Compound  System  Functional  Remark  Result
amorphous InGaZnO4 (cooled at 270 K/ps)  O vacancy holding one H (charge 0; as H on metal; the missing O was bonded to 1 In, 1 Ga and 1 Zn; nearest metals Zn at 1.7 Å, In at 2.1 Å, Ga at 2.5 Å, Zn at 3.2 Å and Zn at 3.5 Å)  LAK on r2SCAN geometries  not checked against measurements; a learned potential made the glass; this form is never the stable one in HSE06  standard deviation of the whole ESR pattern from In, Ga and H hyperfine splittings 103.3 mT; standard deviation of the whole ESR pattern from In, Ga and H hyperfine splittings (without the nucleus that adds most) 8.6 mT; participation ratio of the spin (as a share of a cell of about 170 atoms) 0.046
amorphous indium gallium zinc oxide with an atomic ratio of In:Ga:Zn = 1:3:6  interstitial H (charge 0; as H on metal; nearest metals Zn at 1.7 Å, Zn at 1.7 Å, Zn at 2.6 Å, Zn at 3.3 Å and Ga at 3.4 Å)  LAK on r2SCAN geometries  not checked against measurements; a learned potential made the glass; the structure isn't a minimum in HSE06; this form is never the stable one in HSE06  standard deviation of the whole ESR pattern from In, Ga and H hyperfine splittings 6.5 mT; standard deviation of the whole ESR pattern from In, Ga and H hyperfine splittings (without the nucleus that adds most) 3.8 mT; participation ratio of the spin (as a share of a cell of about 150 atoms) 0.052
amorphous Ga-Zn oxide (Ga:Zn = 1:1)  O vacancy holding one H (charge 0; as H on metal; the missing O was bonded to 2 Ga and 1 Zn; nearest metals Zn at 1.8 Å, Ga at 1.9 Å, Zn at 2.5 Å, Ga at 2.8 Å and Ga at 3.3 Å)  HSE06 on r2SCAN geometries  not checked against measurements; a learned potential made the glass; this form is never the stable one in HSE06  standard deviation of the whole ESR pattern from In, Ga and H hyperfine splittings 111.4 mT; standard deviation of the whole ESR pattern from In, Ga and H hyperfine splittings (without the nucleus that adds most) 1.3 mT; participation ratio of the spin (as a share of a cell of about 160 atoms) 0.029